First-principles data

Crystal  Space group  Theory  Result
cubic Ba₂ScSnO₆  Fm-3m  DFT (r2SCAN)  stiffness coefficient c44 50.7 GPa
Fe5Si  C2/m  DFT (r2SCAN)  stiffness coefficient c44 65.7 GPa; stiffness coefficient c25 -3.3 GPa
SmVO3  P21/c  r2SCAN+U  stiffness coefficient c46 0.7 GPa
cubic V₂CrMn  Fm-3m  DFT (r2SCAN)  stiffness coefficient c12 46.7 GPa; stiffness coefficient c44 39.4 GPa
trigonal TiTaNb  P3m1  DFT (r2SCAN)  stiffness coefficient c14 6.1 GPa
Nb2S3  C2/m  DFT (r2SCAN)  stiffness coefficient c22 203 GPa
V5W4Mn  P4/mmm  DFT (r2SCAN)  stiffness coefficient c44 55.4 GPa; stiffness coefficient c66 41.2 GPa
orthorhombic V₃Cr₅  Cmmm  DFT (r2SCAN)  stiffness coefficient c44 79.0 GPa; stiffness coefficient c55 53.6 GPa